DFT results

We ran r²SCAN on NbWMo₂Se₈ (niobium tungsten molybdenum selenide) (space group P-6m2) and found that its electronic DOS in a window of about ±0.4 eV centered on the Fermi energy is 0.212 states/eV per atom. We ran PBEsol on NbWV₂O₈ (niobium tungsten vanadium oxide) (space group Cmm2) (+2.4% biaxial strain in the (100) plane) and found that its electronic DOS in a window of about ±0.4 eV centered on the Fermi energy is 0.417 states/eV per atom, its spin polarization near EF is 17.88 %, its largest local magnetic moment (spin contribution) is 1.616 μ_B, its E_strained − E_unstrained is 17.22 meV per atom and its direction-averaged in-plane stress σip (positive for tension) is 10.56 GPa. When Ni₅Ge₃ (nickel germanide) (space group C2/c) (-3% biaxial strain in the (100) plane) is calculated with LAK, the electronic DOS in a window of about ±0.4 eV centered on the Fermi energy is 0.511 states/eV per atom, the E_strained − E_unstrained is 16.51 meV per atom and the direction-averaged in-plane stress σip (positive for tension) is -7.859 GPa. We ran r²SCAN on LiLaVAs₂ (lithium lanthanum vanadium arsenide) (space group Pmmm) (no spin) and found that its electronic DOS in a window of about ±0.4 eV centered on the Fermi energy is 0.831 states/eV per atom. When La₄PdNiO₈ (lanthanum palladium nickel oxide) (space group C2/m) (at 3 GPa) is calculated with r2SCAN+rVV10 (remark: not the ground state), the electronic DOS in a window of about ±0.4 eV centered on the Fermi energy is 0.056 states/eV per atom, the spin polarization near EF is 18.93 % and the largest local magnetic moment (spin contribution) is 1.522 μ_B. When FeNiO₂ (iron nickel oxide) (space group C2/m) (-0.5% uniaxial strain along [010]) is calculated with RPBE (remark: doubtful: the average over energy may be far from the value at the Fermi level itself, and can even change the other way), the electronic DOS in a window of about ±0.4 eV centered on the Fermi energy is 0.745 states/eV per atom. We ran PW91 on TaNb2C3 (space group C2/m) (Immm order) and found that its electronic DOS in a window of about ±0.4 eV centered on the Fermi energy is 0.357 states/eV per atom. We ran LDA on MoTiS₄ (molybdenum titanium sulfide) (space group P-3m1) (+3% biaxial strain in the (0001) plane) (remark: doubtful: the average over energy may be far from the value at the Fermi level itself, and can even change the other way) and found that its electronic DOS in a window of about ±0.4 eV centered on the Fermi energy is 0.264 states/eV per atom. When NbW₃S₇Se (space group Cm) (+2% uniaxial strain along [100], other dimensions held) is calculated with vdW-DF2, the electronic DOS in a window of about ±0.4 eV centered on the Fermi energy is 0.240 states/eV per atom. When HfTaSi2O8 (space group C2/m) (-1.5% biaxial strain in the (100) plane) is calculated with r2SCAN+D3(BJ) (remark: doubtful), the electronic DOS in a window of about ±0.4 eV centered on the Fermi energy is 0.079 states/eV per atom. When PdS2 (space group Pbca) is calculated with r2SCAN+rVV10, the electronic DOS in a window of about ±0.4 eV centered on the Fermi energy is 0.187 states/eV per atom. When CrNbN2 (space group P-6m2) (no spin) is calculated with PBEsol, the electronic DOS in a window of about ±0.4 eV centered on the Fermi energy is 0.630 states/eV per atom and the energy relative to the FM-initialized state is 1.05 meV per Cr atom. We ran r2SCAN+rVV10 on AlB7P8 (space group Imm2) (at 1 GPa) and found that its electronic DOS in a window of about ±0.4 eV centered on the Fermi energy is 0.049 states/eV per atom. When ordered PtGe₀.₁₂₅Si₀.₈₇₅ (space group Pm) (-2.25% biaxial strain in the (010) plane) is calculated with revTPSS, the electronic DOS in a window of about ±0.4 eV centered on the Fermi energy is 0.241 states/eV per atom. When Sn₄Si₄C₅Ge₃ (space group Pm) (-2.25% biaxial strain in the (100) plane) is calculated with r²SCAN, the electronic DOS in a window of about ±0.4 eV centered on the Fermi energy is 0.130 states/eV per atom and the direction-averaged in-plane stress σip (positive for tension) is -5.860 GPa. When Hf4Se5Te3 (space group Cm) (Cm order with 33% unlike pairs) is calculated with r²SCAN, the electronic DOS in a window of about ±0.4 eV centered on the Fermi energy is 0.153 states/eV per atom. When Ti₄SSe₆Te (space group Pm) is calculated with PBE+D3(BJ), the electronic DOS in a window of about ±0.4 eV centered on the Fermi energy is 0.497 states/eV per atom. We ran LDA on Cr₂Zr₂C₃Si (space group P3m1) and found that its electronic DOS in a window of about ±0.4 eV centered on the Fermi energy is 0.625 states/eV per atom, its spin polarization near EF is 21.45 % and its largest local magnetic moment (spin contribution) is 0.989 μ_B. When Si7C6Ge (space group R3m) is calculated with r2SCAN+rVV10 (remark: doubtful: the k-mesh, or the interpolation on it, may be too coarse), the electronic DOS in a window of about ±0.4 eV centered on the Fermi energy is 0.113 states/eV per atom. When WMo₂ReS₈ (tungsten molybdenum rhenium sulfide) (space group Pmm2) (-2.4% uniaxial strain along [010]) is calculated with r²SCAN, the electronic DOS in a window of about ±0.4 eV centered on the Fermi energy is 0.231 states/eV per atom. When Ni₃AgN (nickel silver nitride) (space group P4/mmm) (on the lattice of Mn3AgN) is calculated with LDA, the electronic DOS in a window of about ±0.4 eV centered on the Fermi energy is 1.012 states/eV per atom. We ran PBE on ZrTaWC3 (space group P-3m1) (-0.8% uniaxial strain along [1-100]) and found that its electronic DOS in a window of about ±0.4 eV centered on the Fermi energy is 0.320 states/eV per atom. We ran PBE on the Fe-Co-Pd compound Fe₈Co₅Pd₃ (space group Cmm2) (+3% biaxial strain in the (001) plane, other dimensions held) and found that its electronic DOS in a window of about ±0.4 eV centered on the Fermi energy is 0.859 states/eV per atom, its spin polarization near EF is -65.85 %, its largest local magnetic moment (spin contribution) is 2.963 μ_B, its E_strained − E_unstrained is 24.37 meV per atom and its direction-averaged in-plane stress σip (positive for tension) is 9.926 GPa. We ran PBEsol on ordered W₀.₁₂₅Mo₀.₈₇₅N (space group P3m1) (+1% biaxial strain in the (0001) plane, other dimensions held) and found that its electronic DOS in a window of about ±0.4 eV centered on the Fermi energy is 0.395 states/eV per atom, its E_strained − E_unstrained is 4.617 meV per atom and its direction-averaged in-plane stress σip (positive for tension) is 7.563 GPa. We ran PBE on Zr₄CN₃ (space group Pmmm) (at 3 GPa) and found that its electronic DOS in a window of about ±0.4 eV centered on the Fermi energy is 0.289 states/eV per atom. When WZr₇N₈ (tungsten zirconium nitride) (space group P-3m1) is calculated with PBEsol, the electronic DOS in a window of about ±0.4 eV centered on the Fermi energy is 0.453 states/eV per atom. When ZnNi₂O₄ spinel is calculated with LDA, the electronic DOS in a window of about ±0.4 eV centered on the Fermi energy is 0.549 states/eV per atom, the spin polarization near EF is 78.18 %, the largest local magnetic moment (spin contribution) is 0.723 μ_B and the ΔE (vs. I41/a phase) is 0.000 meV per atom. We ran PBEsol on the Hf-Au-Ag-Al compound Hf₄AuAgAl₆ (space group C2/m) and found that its electronic DOS in a window of about ±0.4 eV centered on the Fermi energy is 0.649 states/eV per atom. When the Ti-Nb-Co compound Ti₂NbCo₉ (space group Cmmm) (+2.4% uniaxial strain along [100]) is calculated with PBEsol, the electronic DOS in a window of about ±0.4 eV centered on the Fermi energy is 1.340 states/eV per atom, the E_strained − E_unstrained is 6.302 meV per atom and the uniaxial tensile stress (negative in compression) is 7.613 GPa. We ran r2SCAN+rVV10 on BAl₃C₃ (space group P6₃/mmc) and found that its electronic DOS in a window of about ±0.4 eV centered on the Fermi energy is 0.040 states/eV per atom. We ran PW91 on Ti₆SeS₅ (space group P-6m2) (+1.5% biaxial strain in the (0001) plane, other dimensions held) and found that its electronic DOS in a window of about ±0.4 eV centered on the Fermi energy is 0.631 states/eV per atom. When Mn₃Co₆Ga₂Si (manganese cobalt gallium silicide) (space group I4/mmm) (-1% biaxial strain in the (001) plane) is calculated with PBEsol, the electronic DOS in a window of about ±0.4 eV centered on the Fermi energy is 0.495 states/eV per atom, the spin polarization near EF is 66.46 %, the largest local magnetic moment (spin contribution) is 2.792 μ_B, the E_strained − E_unstrained is 1.848 meV per atom and the direction-averaged in-plane stress σip (positive for tension) is -2.562 GPa.